Ag4 Au1 Cu1 Nb2 Te8 [I-4m2] | r2SCAN meta-GGA | orientationally averaged effective hole mass (harmonic average): 0.436 m0
lead ruthenium bismuth oxide (Pb₂RuBiO₆) [Fm-3m] | MACE-MPA-0 (machine-learned potential) | ΔEf: -1.1 eV per atom
sodium tantalum vanadium sulfide (Na₂TaVS₄) [P-6] | SCAN (remark: doubtful: it includes the strain energy of another functional's geometry) | relative energy E_rel (reference: P-6m2 ordering): -3.465 meV atom⁻¹
Bi5 P1 Sc6 [C2/m] | DFT (PBEsol) | average volume per atom: 25 Å³/atom
cadmium aluminum oxide (CdAl₂O₄) [Imma] | DFT (PBEsol) | frequency of the lowest Γ-point optical mode (negative values denote imaginary frequencies): 77.19 1/cm
barium ruthenium oxide (Ba₂Ru₃O₈) [C2/m] | r2SCAN meta-GGA | smallest first-neighbour distance of oxygen: 1.952 Å | distance from oxygen to the furthest atom in its first coordination sphere: 2.117 Å
silver aluminum gallium oxide (Ag₂AlGaO₄) [R-3m] | r2SCAN+D3(BJ)-ATM | calculated min. direct gap: 2.749 eV
Mn-Pt-Ni compound MnPtNi₂ [P4/mmm] | DFT (PBEsol) | density ρ: 12.59 g/cm^3 | average nearest-neighbor distance: 2.577 Å | cell length a: 3.649 Å | c lattice constant: 3.641 Å | Ni-site bond length averaged over the 12 nearest neighbours: 2.578 Å
iron indium gallium boride (Fe₆InGaB) [P-6], spins ferromagnetic | r2SCAN+rVV10 | average volume per atom: 12 Å³/atom
Ag-Sn compound Ag₅Sn [R32] | mTASK | calculated energy band gap: 0.0 eV
NaGaCl3Br [Cm] | GW (G0W0@HSE06) | calculated energy band gap: 7.3 eV
plutonium (Pu) [Fddd] | r2SCAN meta-GGA (remark: doubtful) | frequency of the lowest Γ-point optical mode (negative values denote imaginary frequencies): 120.4 1/cm
Cl1 Nd1 S1 [P4/nmm] | HSE06 hybrid DFT | largest local magnetic moment (spin contribution): 2.849 μ_B
PbMg4S3Se2 [Imm2] | PET-MAD-S 1.6 (machine-learned potential) | frequency of the lowest Γ-point optical mode (negative values denote imaginary frequencies): -26.72 1/cm
Au-Cu-In-Bi compound AuCuIn₂Bi₄ [P3m1] | r2SCAN meta-GGA | average volume per atom: 27 Å³/atom
MgCdHg2S4 [R3m] | DFT (PBEsol) | polycrystalline shear modulus in the Voigt-Reuss-Hill approximation: 16.71 GPa | Young's modulus E in the Hill approximation: 45.85 GPa | elastic stiffness constant C11: 88.78 GPa | elastic stiffness constant C12: 49.29 GPa | elastic stiffness constant C13: 42.54 GPa
Ca1 I6 K1 Na1 Sr1 [R3], +2% uniaxial strain along [11-20] | r2SCAN meta-GGA | calculated energy band gap: 4.6 eV
potassium nickel phosphide (K₄NiP₂) [R-3m], on the lattice of K4PtP2 | r2SCAN meta-GGA | net spin moment: 0.3 μ_B/atom
copper(I) tetracyanoborate (CuBC₄N₄) [P-43m], +2% biaxial strain in the (110) plane | DFT (PBEsol) | average volume per atom: 16 Å³/atom
MgTiCdGa [Pmmm], -1% biaxial strain in the (010) plane | r2SCAN meta-GGA | electronic DOS in a window of about ±0.2 eV centered on the Fermi energy: 0.454 states/eV per atom | mean magnitude of the group velocity on the Fermi surface: 4.478 10⁵ m/s | E_strain: 2.159 meV atom⁻¹ | direction-averaged in-plane stress σip (positive for tension): -1.745 GPa
indium gallium phosphide (InGaP₂) [P3m1] | DFT (PBEsol) | ΔEf: -0.3 eV per atom
Pt-Co-Al compound PtCo₃Al [Imm2] | DFT (PBEsol) | average volume per atom: 12 Å³/atom
Hf3 S5 Se3 Sn1 [P3m1] | HSE06+D3(BJ) | calculated min. direct gap: 1.740 eV
Br1 Cu1 I1 Na1 [P3m1], on the lattice of AgCuBrI | TM | calculated energy band gap: 1.6 eV
Ag1 Au3 Ca2 Mg2 Zn2 [C2] | MACE-MPA-0 (machine-learned potential) | ΔEf: -0.5 eV per atom
bcc elemental rubidium | vdW-DF | electronic DOS in a window of about ±0.2 eV centered on the Fermi energy: 0.775 states/eV per atom | mean magnitude of the group velocity on the Fermi surface: 8.030 10⁵ m/s | polycrystalline shear modulus in the Voigt-Reuss-Hill approximation: 1.87 GPa | Young's modulus E in the Hill approximation: 5.12 GPa | elastic stiffness constant C11: 7.51 GPa | elastic stiffness constant C12: 6.17 GPa; vs experiment: shear modulus = 0.912 GPa (bcc (A2)), Young's modulus = 2.35 GPa (bcc, 300 K, annealed), C11 = 2.96 GPa (single crystal, 298 K), C12 = 2.5 GPa (cubic, single crystal, 170 K)
platinum palladium vanadium silicide (PtPdV₆Si₄) [Pm] | DFT (PBEsol) | average volume per atom: 13 Å³/atom
Br1 I1 Sn1 [Pnma] | r2SCAN+rVV10 | calculated min. direct gap: 2.677 eV
Ti-Co compound TiCo₃ [I4/mmm] | r2SCAN meta-GGA (remark: doubtful) | net spin moment: 0.9 μ_B/atom
Cr-Pt compound CrPt₇ [I4/mmm], -3% uniaxial strain along [001] | DFT (PBEsol) | average volume per atom: 15 Å³/atom
Cd7 S5 Se2 [C2/m] | HSE06 hybrid DFT (remark: doubtful) | calculated energy band gap: 0.7 eV
Rh-Ni-Cu-Al compound RhNi₂Cu₂Al₅ [P4mm], +0.5% biaxial strain in the (001) plane | DFT (PBEsol) | electronic DOS in a window of about ±0.2 eV centered on the Fermi energy: 0.359 states/eV per atom | direction-averaged in-plane stress σip (positive for tension): 0.866 GPa